Relaxed structures from a DFT study of NiCl2 adsorbed on Ni/Si-terminated NiSi(111) precovered with 5.2 CH3 per nm²

They can include metastable forms and reference structures, such as a clean host or a free molecule. Learned potentials proposed many of the starting structures, and made any amorphous part.

A slab (C6Cl2H18Ni43Si48), relaxed in rev-vdW-DF2 with the first 51 atoms held:
117
Lattice="12.2077 0 0 -3.6401 9.4845 0 0 0 25" pbc="T T F"
Si 10.925 0.632 6
Si 5.643 3.794 6
Si 0.36 6.955 6
Ni 10.224 2.833 6.214
Ni 4.942 5.995 6.214
Ni -0.341 9.156 6.214
Si 5.426 0.475 6.349
Si 0.144 3.637 6.349
Si 7.069 6.798 6.349
Si 1.746 1.488 6.425
Si 8.671 4.65 6.425
Si 3.389 7.811 6.425
Ni 3.874 2.291 6.56
Ni -1.409 5.453 6.56
Ni 5.516 8.614 6.56
Si 8.455 1.331 6.774
Si 3.172 4.492 6.774
Si -2.11 7.654 6.774
Ni 6.365 2.25 7.511
Ni 1.083 5.412 7.511
Ni 8.008 8.573 7.511
Ni -0.119 1.743 7.78
Ni 6.806 4.905 7.78
Ni 1.523 8.066 7.78
Si 9.998 2.662 8.517
Si 4.716 5.824 8.517
Si -0.567 8.985 8.517
Ni 2.372 1.702 8.731
Ni 9.297 4.863 8.731
Ni 4.015 8.025 8.731
Si 6.102 0.357 8.942
Si 4.499 2.505 8.866
Si 0.82 3.518 8.942
Si -0.783 5.667 8.866
Si 7.745 6.68 8.942
Si 6.142 8.828 8.866
Ni 8.229 1.16 9.077
Ni 2.947 4.321 9.077
Ni -2.336 7.483 9.077
Si 0.603 0.2 9.291
Si 7.528 3.361 9.291
Si 2.246 6.522 9.291
Ni 10.721 1.119 10.028
Ni 5.438 4.28 10.028
Ni 0.156 7.441 10.028
Ni 4.236 0.612 10.296
Ni -1.046 3.773 10.296
Ni 5.879 6.934 10.296
Si 2.147 1.531 11.033
Si 9.072 4.692 11.033
Si 3.789 7.854 11.033
Ni 6.725 0.592 11.224
Ni 8.35 6.891 11.225
Ni 1.436 3.758 11.264
Si 8.866 1.364 11.43
Si 5.145 2.399 11.397
Si 3.581 4.558 11.434
Si -0.124 5.561 11.397
Si -1.715 7.695 11.437
Ni 0.384 0.012 11.539
Ni 7.303 3.175 11.523
Si 6.795 8.717 11.456
Ni 2.04 6.376 11.582
Si -0.301 2.225 11.759
Si 6.582 5.385 11.815
Si 1.333 8.564 11.75
Ni 9.744 3.122 12.668
Ni -0.826 9.432 12.715
Ni 3.31 2.635 12.825
Ni -1.986 5.807 12.831
Ni 4.451 6.271 12.784
Ni 4.926 8.975 12.866
Si 6.535 0.334 13.559
Ni 5.717 2.511 13.578
Si 1.297 3.421 13.627
Ni 0.497 5.648 13.552
Si 8.199 6.731 13.575
Ni 7.416 8.908 13.637
Si 7.798 3.106 13.809
Si 0.913 0.28 13.852
Ni -0.541 1.943 13.925
Ni 1.155 8.204 13.897
Ni 6.449 5.064 14.021
Si 2.559 6.416 14.004
Si -1.044 4.167 14.228
Si 4.252 4.278 14.197
Si -1.022 7.456 14.153
Si 4.147 0.995 14.307
Si 9.51 1.147 14.259
Si 5.811 7.38 14.333
Ni 8.902 4.841 14.744
C 2.248 7.241 15.745
H 1.456 8.044 15.78
C -1.52 7.592 16.009
C 9.058 1.301 16.12
C 3.823 4.31 16.07
C 3.911 1.06 16.197
H -2.462 7.067 16.217
C 5.651 7.541 16.22
H 3.146 7.692 16.181
H 8.05 0.909 16.321
H 2.816 3.912 16.261
Cl 7.291 4.816 16.274
H -1.646 8.641 16.305
H 9.078 2.353 16.431
Cl -1.386 4.306 16.371
H 1.844 6.45 16.396
H 2.985 1.592 16.46
H 3.877 5.324 16.482
H 4.991 8.373 16.485
H 3.869 0.06 16.645
H 4.761 1.596 16.643
H 4.565 3.701 16.603
H -0.733 7.138 16.632
H 6.65 7.752 16.631
H 9.796 0.755 16.725
H 5.289 6.621 16.692

A slab (C6Cl2H18Ni43Si48), relaxed in rev-vdW-DF2 with the first 51 atoms held:
117
Lattice="12.2077 0 0 -3.6401 9.4845 0 0 0 25" pbc="T T F"
Si 10.925 0.632 6
Si 5.643 3.794 6
Si 0.36 6.955 6
Ni 10.224 2.833 6.214
Ni 4.942 5.995 6.214
Ni -0.341 9.156 6.214
Si 5.426 0.475 6.349
Si 0.144 3.637 6.349
Si 7.069 6.798 6.349
Si 1.746 1.488 6.425
Si 8.671 4.65 6.425
Si 3.389 7.811 6.425
Ni 3.874 2.291 6.56
Ni -1.409 5.453 6.56
Ni 5.516 8.614 6.56
Si 8.455 1.331 6.774
Si 3.172 4.492 6.774
Si -2.11 7.654 6.774
Ni 6.365 2.25 7.511
Ni 1.083 5.412 7.511
Ni 8.008 8.573 7.511
Ni -0.119 1.743 7.78
Ni 6.806 4.905 7.78
Ni 1.523 8.066 7.78
Si 9.998 2.662 8.517
Si 4.716 5.824 8.517
Si -0.567 8.985 8.517
Ni 2.372 1.702 8.731
Ni 9.297 4.863 8.731
Ni 4.015 8.025 8.731
Si 6.102 0.357 8.942
Si 4.499 2.505 8.866
Si 0.82 3.518 8.942
Si -0.783 5.667 8.866
Si 7.745 6.68 8.942
Si 6.142 8.828 8.866
Ni 8.229 1.16 9.077
Ni 2.947 4.321 9.077
Ni -2.336 7.483 9.077
Si 0.603 0.2 9.291
Si 7.528 3.361 9.291
Si 2.246 6.522 9.291
Ni 10.721 1.119 10.028
Ni 5.438 4.28 10.028
Ni 0.156 7.441 10.028
Ni 4.236 0.612 10.296
Ni -1.046 3.773 10.296
Ni 5.879 6.934 10.296
Si 2.147 1.531 11.033
Si 9.072 4.692 11.033
Si 3.789 7.854 11.033
Ni 1.437 3.738 11.22
Ni 8.373 6.905 11.169
Ni 6.702 0.583 11.302
Si 8.85 1.388 11.433
Si 5.172 2.4 11.434
Si 3.59 4.525 11.45
Si -1.701 7.669 11.435
Si 6.802 8.717 11.442
Si -0.12 5.547 11.453
Ni 2.049 6.312 11.522
Ni -3.25 9.478 11.523
Ni 7.33 3.222 11.654
Si 6.622 5.413 11.744
Si 1.299 8.513 11.749
Si -0.307 2.22 11.755
Ni 9.734 3.166 12.715
Ni 4.466 6.269 12.74
Ni -0.868 9.439 12.677
Ni 3.285 2.639 12.816
Ni 4.93 8.924 12.839
Ni -2 5.805 12.854
Si 8.197 6.727 13.498
Si 6.416 0.161 13.628
Ni 5.745 2.436 13.63
Si 1.252 3.478 13.582
Ni 0.522 5.738 13.614
Ni 7.409 8.905 13.623
Si 0.889 0.333 13.812
Si 2.554 6.697 13.815
Ni -0.555 1.987 13.927
Ni 6.462 5.035 13.884
Ni 0.997 8.26 13.92
Si 9.55 1.167 14.079
Si 7.855 3.173 14.086
Si 4.285 4.26 14.146
Si -1.103 7.429 14.207
Si 4.013 1.04 14.338
Si -1.072 4.244 14.327
Si 5.852 7.32 14.322
Ni 7.604 1.147 15.192
C 7.688 4.32 15.663
H 6.824 5.05 15.704
H 8.585 4.902 15.895
C 3.748 4.45 15.98
C -1.681 7.549 16.038
C 3.457 1.167 16.146
H 2.438 1.584 16.196
H 2.804 3.932 16.187
C -1.002 4.242 16.235
C 5.691 7.389 16.209
H 3.623 5.507 16.253
H -2.394 6.744 16.261
H -2.172 8.504 16.268
Cl 9.504 1.35 16.475
H -0.39 3.378 16.54
H 7.45 3.622 16.483
H 4.815 7.993 16.492
H 3.472 0.183 16.627
H 4.532 4.019 16.624
H -0.496 5.154 16.579
H 6.588 7.878 16.617
Cl 2.755 9.419 16.606
H 4.146 1.81 16.706
H 10.237 4.141 16.737
H 5.587 6.398 16.668
H -0.806 7.44 16.698

A slab (C6Cl2H18Ni43Si48), relaxed in rev-vdW-DF2 with the first 51 atoms held:
117
Lattice="12.2077 0 0 -3.6401 9.4845 0 0 0 25" pbc="T T F"
Si 10.925 0.632 6
Si 5.643 3.794 6
Si 0.36 6.955 6
Ni 10.224 2.833 6.214
Ni 4.942 5.995 6.214
Ni -0.341 9.156 6.214
Si 5.426 0.475 6.349
Si 0.144 3.637 6.349
Si 7.069 6.798 6.349
Si 1.746 1.488 6.425
Si 8.671 4.65 6.425
Si 3.389 7.811 6.425
Ni 3.874 2.291 6.56
Ni -1.409 5.453 6.56
Ni 5.516 8.614 6.56
Si 8.455 1.331 6.774
Si 3.172 4.492 6.774
Si -2.11 7.654 6.774
Ni 6.365 2.25 7.511
Ni 1.083 5.412 7.511
Ni 8.008 8.573 7.511
Ni -0.119 1.743 7.78
Ni 6.806 4.905 7.78
Ni 1.523 8.066 7.78
Si 9.998 2.662 8.517
Si 4.716 5.824 8.517
Si -0.567 8.985 8.517
Ni 2.372 1.702 8.731
Ni 9.297 4.863 8.731
Ni 4.015 8.025 8.731
Si 6.102 0.357 8.942
Si 4.499 2.505 8.866
Si 0.82 3.518 8.942
Si -0.783 5.667 8.866
Si 7.745 6.68 8.942
Si 6.142 8.828 8.866
Ni 8.229 1.16 9.077
Ni 2.947 4.321 9.077
Ni -2.336 7.483 9.077
Si 0.603 0.2 9.291
Si 7.528 3.361 9.291
Si 2.246 6.522 9.291
Ni 10.721 1.119 10.028
Ni 5.438 4.28 10.028
Ni 0.156 7.441 10.028
Ni 4.236 0.612 10.296
Ni -1.046 3.773 10.296
Ni 5.879 6.934 10.296
Si 2.147 1.531 11.033
Si 9.072 4.692 11.033
Si 3.789 7.854 11.033
Ni 6.713 0.585 11.247
Ni 1.447 3.75 11.201
Ni 8.353 6.91 11.256
Si 8.863 1.377 11.421
Si 5.151 2.392 11.398
Si 3.583 4.53 11.446
Si -1.711 7.71 11.433
Si 6.796 8.726 11.401
Ni 7.312 3.175 11.525
Si -0.128 5.559 11.452
Ni 2.031 6.331 11.535
Ni 0.386 0.054 11.594
Si 1.319 8.539 11.749
Si -0.303 2.249 11.76
Si 6.609 5.387 11.812
Ni 9.743 3.128 12.688
Ni 4.488 6.253 12.723
Ni 3.303 2.615 12.842
Ni 4.931 8.969 12.809
Ni -0.86 9.444 12.758
Ni -1.979 5.829 12.866
Si 1.304 3.504 13.533
Si 6.532 0.253 13.597
Ni 5.745 2.487 13.56
Ni 0.522 5.719 13.633
Si 8.215 6.748 13.616
Ni 7.354 8.855 13.588
Si 7.808 3.113 13.83
Si 2.582 6.614 13.831
Ni -0.515 1.917 13.913
Ni 1.108 8.238 13.902
Si 0.874 0.085 14
Ni 6.461 5.073 14.027
Si 9.494 1.124 14.219
Si -1.031 4.18 14.217
Si 4.287 4.264 14.155
Si -1.044 7.485 14.243
Si 4.193 0.996 14.323
Si 5.738 7.374 14.324
Ni 8.908 4.857 14.775
C 0.621 0.999 15.71
H -0.195 1.781 15.777
C 3.704 4.323 15.988
C 9.097 1.213 16.095
H 1.529 1.493 16.072
H 2.926 3.564 16.146
C -1.401 7.583 16.131
C 4.248 1.022 16.237
C 5.269 7.488 16.16
H 8.078 0.858 16.305
Cl 7.276 4.937 16.289
H 3.28 5.294 16.273
H 4.411 8.164 16.281
H 0.283 0.226 16.417
H 9.177 2.249 16.447
Cl -1.436 4.284 16.364
H -2.429 7.293 16.391
H 5.039 1.726 16.535
H -1.212 8.598 16.501
H 4.528 0.023 16.605
H 4.562 4.103 16.641
H 5.01 6.503 16.558
H -0.706 6.902 16.64
H 9.811 0.601 16.666
H 3.318 1.323 16.735
H 6.114 7.872 16.748

A slab (C6H18Ni42Si48), relaxed in rev-vdW-DF2 with the first 51 atoms held:
114
Lattice="12.2077 0 0 -3.6401 9.4845 0 0 0 25" pbc="T T F"
Si 10.925 0.632 6
Si 5.643 3.794 6
Si 0.36 6.955 6
Ni 10.224 2.833 6.214
Ni 4.942 5.995 6.214
Ni -0.341 9.156 6.214
Si 5.426 0.475 6.349
Si 0.144 3.637 6.349
Si 7.069 6.798 6.349
Si 1.746 1.488 6.425
Si 8.671 4.65 6.425
Si 3.389 7.811 6.425
Ni 3.874 2.291 6.56
Ni -1.409 5.453 6.56
Ni 5.516 8.614 6.56
Si 8.455 1.331 6.774
Si 3.172 4.492 6.774
Si -2.11 7.654 6.774
Ni 6.365 2.25 7.511
Ni 1.083 5.412 7.511
Ni 8.008 8.573 7.511
Ni -0.119 1.743 7.78
Ni 6.806 4.905 7.78
Ni 1.523 8.066 7.78
Si 9.998 2.662 8.517
Si 4.716 5.824 8.517
Si -0.567 8.985 8.517
Ni 2.372 1.702 8.731
Ni 9.297 4.863 8.731
Ni 4.015 8.025 8.731
Si 6.102 0.357 8.942
Si 4.499 2.505 8.866
Si 0.82 3.518 8.942
Si -0.783 5.667 8.866
Si 7.745 6.68 8.942
Si 6.142 8.828 8.866
Ni 8.229 1.16 9.077
Ni 2.947 4.321 9.077
Ni -2.336 7.483 9.077
Si 0.603 0.2 9.291
Si 7.528 3.361 9.291
Si 2.246 6.522 9.291
Ni 10.721 1.119 10.028
Ni 5.438 4.28 10.028
Ni 0.156 7.441 10.028
Ni 4.236 0.612 10.296
Ni -1.046 3.773 10.296
Ni 5.879 6.934 10.296
Si 2.147 1.531 11.033
Si 9.072 4.692 11.033
Si 3.789 7.854 11.033
Ni 6.706 0.571 11.235
Ni 1.464 3.735 11.163
Ni 8.352 6.923 11.246
Si 8.851 1.364 11.425
Si 5.153 2.389 11.446
Si 3.588 4.529 11.442
Si -1.705 7.71 11.429
Si 6.792 8.724 11.405
Ni 7.304 3.169 11.522
Si -0.12 5.543 11.483
Ni 2.03 6.325 11.543
Ni 0.39 0.053 11.578
Si -0.303 2.256 11.79
Si 6.628 5.387 11.75
Si 1.313 8.54 11.767
Ni 9.736 3.118 12.663
Ni 4.446 6.282 12.712
Ni 4.919 8.976 12.833
Ni -0.882 9.458 12.765
Ni 3.287 2.644 12.86
Ni -2.005 5.825 12.852
Si 1.296 3.577 13.499
Si 6.51 0.288 13.598
Ni 5.781 2.559 13.615
Si 8.156 6.641 13.613
Ni 7.364 8.851 13.573
Ni 0.489 5.764 13.691
Si 7.832 3.43 13.821
Si 2.552 6.689 13.835
Ni 6.388 5.102 13.909
Ni 1.052 8.285 13.931
Si 0.857 0.119 13.979
Ni -0.517 1.969 13.976
Si 9.508 1.149 14.159
Si -1.068 4.197 14.204
Si 4.248 4.3 14.178
Si -1.099 7.472 14.245
Si 4.193 1.055 14.329
Si 5.782 7.355 14.311
C 0.667 1.036 15.699
H -0.108 1.857 15.812
C 9.069 1.331 16.023
H 1.611 1.476 16.038
C 3.659 4.442 16.006
C -1.6 7.398 16.103
H 8.044 1.003 16.247
C 4.171 1.07 16.242
H 2.707 3.916 16.163
H -2.683 7.252 16.235
C 5.505 7.405 16.195
H 9.179 2.383 16.33
H 3.517 5.486 16.313
H 0.319 0.262 16.4
H 4.522 7.835 16.443
H -1.073 6.534 16.536
H 9.771 0.728 16.62
H 5.182 1.357 16.571
H 5.571 6.397 16.627
H 3.952 0.073 16.651
H 3.464 1.792 16.671
H 4.431 3.993 16.652
H 6.287 8.023 16.66
H -1.295 8.297 16.657
